Computed values

Calculations on BaCs₂O₇V₂ (space group R3̄m) with DFT-r2SCAN yield a splitting of the top two valence bands of 0.00 eV.
Calculations on Cu₂S₂Sr (space group I4₁/amd) with DFT-r2SCAN yield a splitting of the top two valence bands of 0.00 eV.